Simulation summary

DD-PBE0 on HSE06 geometries predicts that the Ga–N complex (Ga(As)–N(As)) in zinc-blende GaAs (q = +1, S = 1/2, approximately C1 symmetry) has a combined contribution of all arsenic atoms to the net spin magnetisation of 0.41 electrons, a combined contribution of all gallium atoms to the net spin magnetisation of 0.59 electrons and a combined contribution of all nitrogen atoms to the net spin magnetisation of 0.00 electrons.